We ran DFT-r2SCAN on Ta3Rh4Cu (Pmma) and found that its mean Bader basin volume (Ta) is 13.3 Å³, its mean Bader basin volume (Rh) is 16.9 Å³ and its mean Bader basin volume (Cu) is 11.8 Å³.